Simulation summary

Compound	Symmetry	System	Functional	Result
Ge5Se4Te	C2/m, no. 12	external pressure of 1.5 GPa	PET-OMat-S (machine-learned potential)	atomic volume 23.0 Å³/atom
Ni4AgCuSb2	Pm, no. 6	-	r2SCAN	DOS near E_F (about ±0.2 eV) 0.566 states/eV per atom
GeO2	Fm-3m	-	WC	energy difference ΔE with respect to the P3221 phase 433.0 meV atom⁻¹
ScFeO3	Cc, no. 9	-	PBE+U	formation energy from the elements -2.82 eV atom⁻¹
WMo3S8	Pmm2, no. 25	(010) in-plane biaxial strain of +2%	LDA	calculated smallest direct gap 1.185 eV
Ge5SnN8	Pm, no. 6	(100) in-plane biaxial strain of +0.5%	PBE	electron band mass 0.19 m_0
Sn3C2Ge	P3m1, no. 156	external pressure of 4 GPa	rVV10	atomic volume 19.6 Å³/atom
Sc4Al3N7	Cm, no. 8	-	PBEsol	atomic volume 10.1 Å³/atom
WMo2	P-3m1, no. 164	(0001) in-plane biaxial strain of +1%	SCAN	DOS near E_F (about ±0.2 eV) 0.508 states/eV per atom; mean Fermi velocity ⟨v_F⟩ 8.003 10⁵ m/s; ΔE vs. the undeformed cell 4.242 meV atom⁻¹; mean in-plane normal stress in the tension-positive convention 4.451 GPa
BaSrTi2O6	P4/mmm, no. 123	+1% [110] uniaxial strain	PBE	lattice parameter along the a axis 5.661 Å; lattice constant c 3.973 Å; ρ 5.435 g/cm3; average nearest-neighbor distance ⟨d_NN⟩ 2.157 Å; smallest first-neighbour distance of titanium 1.987 Å; distance from titanium to the furthest atom in its first coordination sphere 2.015 Å
TaNbCN	P-6m2, no. 187	(0001) in-plane biaxial strain of +1%	PBEsol	out-of-plane strain normal to (0001) -0.307 %
Li4AgCl5	R-3m, no. 166	-1% [11-20] uniaxial strain	PET-OMAD-S (machine-learned potential)	atomic volume 17.0 Å³/atom
ZrWSn2Se4S4	C2/m, no. 12	(100) in-plane biaxial strain of -0.75%	LDA	atomic volume 23.4 Å³/atom
Sr2ZrTiO6	P4/mcc	+3% biaxial strain in the (001) plane	PBEsol	atomic volume 13.4 Å³/atom
Ag2O3	Fdd2, no. 43	[001] axis strained by -1.5%, remaining dimensions unchanged	PBE	calculated smallest direct gap 0.642 eV
Pb2TiSnO6	P4/mmm, no. 123	-	HSE06	calculated VBM–CBM gap 3.00 eV